Within RPBE, Cl at the Al site of the metastable Σ5 (310)[001] symmetric tilt boundary in θ-phase CuAl₂ (Γ = 1/0.91 atoms/nm²) (remark: not checked against measurements; a lower structure may exist; the solute relaxes over 1 Å off that site) is found to have an impurity segregation energy at the most favourable site with respect to a substitutional lattice site in bulk CuAl₂ (negative = exothermic) of -1.52 eV.